First-principles data

r²SCAN ΔSCF on r²SCAN+rVV10 geometries gives a Cl atom (in AlCl2; bonded to Al; accepting 2 H bonds from O) of the adsorbed product of the step O-H* + AlCl3 → O-AlCl2* + HCl on amorphous HfO2 with 6.7 OH per nm² (coverage 0.84 per nm²) (remark: its lab check passed, but had no case like this; one small patch, and a learned potential made the glass; the product may have lower forms) a core-level Cl 2p3/2 binding energy (from the vacuum level of the adsorbate-free surface, calibrated to one measured line) of 203.62 eV.